At the GGA-PBEsol level, the neutral point defect B<sub>Al</sub> (site 1 of 5) in Al<sub>5</sub>BN<sub>3</sub>As<sub>3</sub> (#156) (48-atom cell, from the pure elements) shows a defect formation energy of 3.12 eV.

According to rev-vdW-DF2, HfZrTiTe6 (Cm) has a near-Fermi-level density of states (DOS, window half-width ≈ 0.4 eV) of 0.421 states/eV per atom.

At the r2SCAN+SOC level, a (11-20)-oriented surface of Ta<sub>2</sub>W<sub>3</sub> (#166) (9.0 Å film) shows a work function φ of 4.79 eV.

According to r²SCAN, RhPt<sub>2</sub>Sn<sub>4</sub> (#166) has a unit-cell edge length a of 4.230 Å, a length of lattice vector c of 28.32 Å, a theoretical density of 10.99 g cm⁻³, an average distance from each atom to its closest neighbor of 2.687 Å and a shortest interatomic distance d<sub>min</sub> of 2.649 Å.

According to MACE-MPA-0 (machine-learned potential), Ti<sub>2</sub>NiSi<sub>2</sub> (#127) has a volume per atom of 13.9 A^3/atom.

According to r2SCAN+D3(BJ), TaMoSSe<sub>3</sub> (#156) has a near-Fermi-level density of states (DOS, window half-width ≈ 0.4 eV) of 0.337 states/eV per atom.

According to GGA-PBEsol, FeCoGaSi (F-43m) has a volume per atom of 10.8 A^3/atom.

At the GGA-PBEsol level, the neutral point defect Va<sub>Ni</sub> (next to 4 Fe and 8 Ni) in FeNi<sub>6</sub>Zn (#123) (32-atom cell) shows an average outward movement of the atoms coordinating the defect site of -0.034 Å and a greatest distance moved by any host atom of 0.034 Å.

At the r²SCAN level, Re substituting for Zr in ZrS (P4/nmm) (1 in 16) shows a unit-cell edge length a of 3.584 Å, a length of lattice vector c of 5.711 Å, a ⟨d⟩ from the doped site to its 6 NNs of 2.671 Å and a relative change in volume per atom of 1.929 %.

At the AM05 level, the neutral point defect Va<sub>Pb</sub> (site 2 of 2) in Mg<sub>2</sub>Pb<sub>3</sub>S<sub>5</sub> (#12) (40-atom cell, from the pure elements) (remark: doubtful: it includes the strain energy of another functional's geometry) shows a defect formation energy of 2.01 eV.

According to r²SCAN, a (100)-oriented surface of BaCu<sub>8</sub>P<sub>4</sub> (#2) (15.1 Å film) has a work function φ of 4.65 eV.

At the LDA level, a (11-20)-oriented surface of YNi<sub>2</sub>CuGa<sub>4</sub> (#166) (4.1 Å film) shows a near-Fermi-level density of states (DOS, window half-width ≈ 0.2 eV) of 0.667 states/eV per atom.